According to LDA, a GaRh$_{2}$Mn(110) slab (Fm$\bar{3}$m) (6.3 Å thick film) has a net magnetic moment of 1.02 μB per atom.
According to PBEsol+DMFT, Al$_{2}$Co$_{3}$Ti$_{5}$ (P4/mmm) has a largest lasting moment of a d shell in the paramagnet of 0.552 μB, a largest instantaneous moment of a d shell of 1.667 μB and a mass enhancement of the quasiparticles of 1.587.